Within r²SCAN+rVV10, one Kr atom in amorphous-phase Nb2O5 (most stable location in one simulation box, center-to-nearest-atom distance in undisturbed glass: 2.6 Å, shortest contact: Kr···O 2.81 Å) (remark: not checked against measurements; a learned potential made the glass) is found to have a dissolution energy (referenced to the free gas, negative if favorable) of 0.50 eV and a ZPE correction to E_sol of 0.02 eV. Within r2SCAN meta-GGA, interstitial hydrogen in amorphous gallium tin zinc oxide (Ga:Sn:Zn = 1:2:4) (q = -1, H–Sn = 1.80 Å, H–Zn = 1.86 Å, nearest O at 2.62 Å from H) (remark: a learned potential made the glass; this method's wavenumbers just missed their lab check) is found to have a harmonic ν_max of H of 1606 cm-1 and a Bader charge of H of -0.43 e. The band of the Hf-Cl stretch of Cl bonded to Hf (mixed with the wag of NH2 bonded to Si; the higher in wavenumber of 2 such; 2 modes per cell) at the reacting site after the step N-H* + HfCl4 → N-HfCl3* + HCl on β-Si3N4(10-10) surface terminated with 4.5 NH2 and 4.5 NH per nm² (A_cell = 1.3 nm²) was studied in r²SCAN+rVV10 (remark: such values missed their lab check in r2SCAN+rVV10; the product may have lower forms; less sure, as it couples to atoms that were held), where its ω_harm (intensity-weighted mean) equals 381 cm-1 and its harmonic wavenumber ν̃ of the deuterated analogue (D instead of H) equals 379 cm-1. An O atom (bonded to 3 Ga; 3.50 Å from the defect) at interstitial H (charge -1; as a hydroxyl; nearest metals Ga at 2.5 Å, Ga at 2.6 Å, Zn at 2.6 Å, Zn at 2.9 Å and Zn at 3.4 Å) in amorphous GaZnO_x (Ga/Zn = 1/1) was studied in r2SCAN meta-GGA (remark: such values missed their lab check; a learned potential made the glass; metals trap two of the electrons; includes a lasting rearrangement of the glass), where its NQCC C_Q for ¹⁷O equals 6.12 MHz and its ηQ equals 0.36. Within r²SCAN molecular dynamics, the recoil ejection of W from the surface of initially clean W(110) surface with H at a coverage of 4.7 × 10¹⁴ cm⁻² (W launched straight out along the surface normal, E_recoil = 11.54 eV, 10×W-W + 2×W-H bonds, 1.11 Å under the highest atom, A = 0.85 nm², T = 0 K, one run) is found to have a W height change z(16.19 fs) − z(0) of 0.55 Å, a W height change z(31.59 fs) − z(0) of 1.03 Å, a W height change z(49.19 fs) − z(0) of 1.53 Å, a W height change z(68.99 fs) − z(0) of 2.02 Å, a W height change z(93.19 fs) − z(0) of 2.52 Å and a W height change z(123.84 fs) − z(0) of 3.03 Å. gaseous InOBr (name: bromooxoindium) was studied in binary-encounter-Bethe (BEB) theory on Hartree-Fock orbitals with an ωB97M-V threshold (remark: this method missed its lab check), where its maximum total electron-impact ionization cross section equals 9.59 Å². Within optB88-vdW//rev-vdW-DF2, the dissociation of adsorbed H2O into adsorbed OH and H on CH2CHCH2-precovered Ru(0001) (2.9 CH2CHCH2 per nm²) (lateral cell area: 1.02 nm²) (remark: the same calculation in rev-vdW-DF2 missed its lab check on clean surfaces' barriers) is found to have an activation energy from the adsorbed reactant of 0.64 eV and a reverse activation barrier from the separately adsorbed products of 1.16 eV. the gas-phase addition step Ta((CH3)3CN)(N(CH3)2)3 + BCl3 → Ta(BCl2NC(CH3)3)(N(CH3)2)3Cl was studied in ωB97X-D3(BJ), where its TS entropy at 298 K and 1 bar relative to separated reactants (singlet pathway, step 1 of 2) equals -183.8 J/(mol K) and its ΔZPE‡ relative to separated reactants (singlet path, step 1 of 2) equals 3.4 kJ/mol.